DFT results

amorphous Ga2O3, O atom (bonded to 3 Ga; 3.24 Å from the defect) at interstitial H (charge -1; as H on metal; nearest metals Ga at 1.6 Å, Ga at 2.3 Å, Ga at 2.6 Å, Ga at 2.7 Å and Ga at 3.1 Å) by HSE06 on r2SCAN geometries (remark: such values missed their lab check; a learned potential made the glass; usually not the lowest form at this charge; includes a lasting rearrangement of the glass) => quadrupole coupling C_Q of ¹⁷O 6.73 MHz
gaseous SeH(iPr), name: hydrido(isopropyl)selenium by ωB97M-V//ωB97X-D3(BJ) (remark: the ion is at best metastable) => C 2p share of the extra electron's orbital in the fragmented anion 85 %, H 1s share of the extra electron's orbital in the fragmented anion 12 %, root-mean-square radius of the extra electron's orbital in the fragmented anion 1.4 Å
diamond-cubic Ge (Fd-3m), vacancy of Ge next to interstitial F, at the measured lattice, charge -2, spin 1/2, about C1 symmetry, nucleus: Ge with 4 Ge at 2.46 to 2.52 Å, 2.52 Å from the atom with the most spin by PBEsol on HSE06 geometries (remark: probably depends on the cell's size; sensitive to the k-mesh; rough, as it's sensitive to the k-mesh; the isotropic part lacks core polarization) => isotropic ⁷³Ge hyperfine coupling a -19.2 MHz, axial ⁷³Ge hyperfine coupling b (A∥ = a + 2b) -2.24 MHz
HfO2:Ni (Pca2₁, 9.38% cation-site substitution, 4.69% of O sites vacant for charge balance), no applied stress, one quasirandom Hf29Ni3O61 supercell, single-domain homogeneous reversal by way of the T phase (P4_2/nmc) by HSE06 on r2SCAN+rVV10 geometries (remark: an electronic state is unsure) => calculated band gap (at the transition state) 4.01 eV
antipolar orthorhombic Pbca Hf0.5Zr0.5O2 with an aluminum cation fraction of 6.25% and a compensating oxygen-vacancy concentration of 1.56% of O sites, in-plane lattice fixed to the polar phase's (001) plane at +3% biaxial strain, most stable orientation of this phase, one Hf15Zr15Al2O63 special quasirandom structure by PBEsol (remark: not checked against measurements) => energy relative to the monoclinic film 104.5 meV per formula unit
the gas-phase reaction PH2(OtBu) → PH2 + OtBu by ωB97M-V//PBE0-D3(BJ) (remark: not checked against measurements) => bond dissociation enthalpy at 298 K 331.9 kJ/mol, Gibbs energy of reaction at 298 K and 1 bar 281 kJ/mol, Gibbs energy of reaction at 500 K and 1 bar 245 kJ/mol, Gibbs energy of reaction at 700 K and 1 bar 209 kJ/mol
reaction Ru(MeCp)2(g) + 5 chd(g) → Ru(s) + 5 C6H6(g) + 6 C2H4(g), chd: 1,3-cyclohexadiene by r2SCAN+rVV10//rev-vdW-DF2 (remark: this method missed its lab check, putting depositions too far uphill) => electronic reaction energy 0.61 eV, reaction free energy with each gas at 1 bar (200 °C) -3.46 eV, reaction free energy with each gas at 1 bar (300 °C) -4.22 eV, reaction free energy with each gas at 1 bar (400 °C) -4.99 eV
θ-Al2O3 (C2/m), vacancy of Al next to a vacancy of O, charge 0, spin 1/2, on the Al site with 4 O at a mean 1.77 Å and the O site with 3 Al at a mean 1.83 Å, about Cs symmetry by PBEsol on HSE06 geometries => net spin on all the Al atoms -0.01 electrons, net spin on all the O atoms 1.01 electrons
Ru(0001) (clean) vs. a-HfO2 (6.7 OH nm⁻²), initial uptake of tetrakis(tert-butoxo)hafnium after the inhibitor trimethoxy(propyl)silane (100 Pa; a full layer wherever it stays), partial pressure of the precursor: 10 Pa by transition-state theory on r2SCAN+rVV10 (no better than guessing on published processes) (remark: this method missed its lab check on sticking probabilities; first steps on ideal surfaces, not a film's selectivity; one patch of a glass that a learned potential made; this approach missed its lab check on selectivity; uptake on Ru(0001) may be too high) => log10 of the uptake rate on Ru(0001) over that on HfO2 (150 °C) 25.6
Sn on Se's site in free-standing monolayer 2H-MoSe2 by r2SCAN+rVV10 => most stable charge with Fermi level in mid gap 0.00 e
the gas-phase dissociation GaCl3(NHMe2)⁺ (in loosely held pieces) → GaCl3 + HNMe2⁺ by ωB97M-V//ωB97X-D3(BJ) (remark: not checked against measurements) => dissociation energy at 0 K 0.42 eV
interface between bcc Mo(110) and CsCl-structured OsSi(110), layers listed bottom to top, 11:6 commensurate supercell, up to 1.4% strain, close-packed directions misaligned by 9° between successive crystals by r2SCAN (remark: an idealized interface) => interlayer spacing (between the lower Mo and the upper OsSi) 2.30 Å, shortest Mo-Si distance (between the lower Mo and the upper OsSi) 2.47 Å, shortest Mo-Os distance (between the lower Mo and the upper OsSi) 2.57 Å
nitrogen substituting for oxygen in amorphous gallium zinc oxide with Ga:Zn = 1:2, O site, first coordination shell in the undefected structure: 2 Ga (1.86, 1.87 Å) + 1 Zn (2.00 Å) by HSE06 (remark: a learned potential made the glass; not checked against measurements, and a related check on crystals missed; one site in one model) => reaction energy of filling the O vacancy (negative if favourable) (from ½N2, charge 0 when empty and -1 when filled, Fermi level at the conduction band minimum) -0.50 eV, reaction energy of filling the O vacancy (negative if favourable) (from ½N2, charge +2 when empty and -1 when filled, Fermi level at the conduction band minimum) -1.21 eV
aluminum-terminated (110) face of theta-phase CuAl2 after adsorption of one ruthenium atom per cell, cut with its top layer 1.35 Å above the next (Al) layer, termination variant 1, 163 Å² surface cell by PBEsol + Boltzmann transport (remark: the same calculation in r2SCAN missed its lab check on pure metals) => diffuseness 1 - p of electron scattering (share of drift momentum lost, 0 if specular) 0.612, added resistivity times thickness per surface of a thick film (averaged over current directions) 7.64 μΩ cm nm, added resistivity times thickness per surface of a thick film (current along [001]) 6.83 μΩ cm nm, added resistivity times thickness per surface of a thick film (current along [1-10]) 8.44 μΩ cm nm, diffuse-scattering cross-section per defect 38.3 Å², rise in resistivity times thickness over the clean surface's, scaled to one defect per nm² 4.78 μΩ cm nm
bare TiN(100), reaction SiMe3(OMe) → C4H11OSi* + H* (by C-H scission, on the surface's metal atoms; SiMe3(OMe) = methoxytrimethylsilane), 1.16 nm² cell, gas at 10 Pa by transition-state theory on r2SCAN+rVV10 (remark: this method missed its lab check on sticking probabilities; with estimated vibrations) => Arrhenius activation energy of the reaction from the adsorbed state (250 °C) 1.40 eV, log10 of the prefactor of the reaction from the adsorbed state in s⁻¹ (250 °C) 12.5, log10 of the rate constant of the reaction from the adsorbed state in s⁻¹ (250 °C) -1.0, log10 of the reverse rate constant in s⁻¹ (250 °C) 1.4, log10 of the reaction probability per collision (250 °C) -10.5
solid Zr(C5H5)(NMe2)2Cl, hypothetical molecular crystal isostructural with its titanium counterpart, space group P21/c, 4 formula units per primitive cell by r2SCAN+rVV10//rev-vdW-DF2 (remark: the same calculation in rev-vdW-DF2 missed its lab check on differences between like compounds) => static sublimation energy (no vibrations) 100.1 kJ/mol, sublimation enthalpy at 298 K (estimated as the static energy minus 2RT) 95.1 kJ/mol